Calculated properties

Calculations on Sr<sub>4</sub>CuAgN<sub>2</sub> [Amm2] with r²SCAN yield a solar absorptance of an opaque sample of 56 %, a VLT (10 nm film) of 40 %, a bandwidth of hyperbolic dispersion of 0.51 eV and a ⟨ε<sub>2</sub>^inter⟩ (800–2500 nm) of 8.5.